Calculated properties

| Compound | Symmetry | Functional | Ionization potential [eV] |
|---|---|---|---|
| monoclinic Cd2(SO4)(OH)2 (001) | C2/c, #15 | DFT (r2SCAN) | 7.09 |